Computed values

Formula, Theory, Remark, Film's static dielectric constant along the surface normal
hexagonal BeO (11-20) on top of face-centered cubic Ag (100), r2SCAN+rVV10, this method missed its lab check, 6.70
Pnma CaZrO3(010) on Fm-3m VN(100), r2SCAN+rVV10, it rests on a soft mode; this method missed its lab check, 47.3
I41/amd HfSiO4(110) on P-6m2 WC(10-11), r2SCAN+rVV10, this method missed its lab check, 11.4
cubic HfO2 (111) on top of monolayer MoS2, r2SCAN+rVV10, it rests on a soft mode; this method missed its lab check, 34.6
C-type Lu2O3 (110) on top of face-centered cubic Ag (110), r2SCAN+rVV10, this method missed its lab check, 12.4
orthorhombic SrZrO3 (101) on top of hexagonal Ru (10-10), r2SCAN+rVV10, it rests on a soft mode; this method missed its lab check, 32.4
orthorhombic SrHfO3 (001) on top of cubic FeCo (110), r2SCAN+rVV10, this method missed its lab check, 26.3
P4/nmm LaOCl(001) on Im-3m W(100), r2SCAN+rVV10, this method missed its lab check, 10.5
SiO2 (001) [P41212] on top of bcc Nb (100), r2SCAN+rVV10, carriers leaked into the film; this method missed its lab check, 3.88
"trigonal Ca(OH)2 (0001) on top of fcc Pt (111), which rearranged", r2SCAN+rVV10, this method missed its lab check, 4.30
perovskite YScO3 (100) on top of fcc Pt (110), r2SCAN+rVV10, this method missed its lab check, 20.2
cubic SrF2 (111) on top of tetragonal WSi2 (110), r2SCAN+rVV10, this method missed its lab check, 6.41